## MgMnGe [P4/nmm], (1 0 0) face, 3.8 Å film
PBEsol results
mean nearest-neighbour distance: 2.499 Å
slab thickness d between the centres of the outermost atoms: 2.215 Å
minimum nearest-neighbour distance: 2.398 Å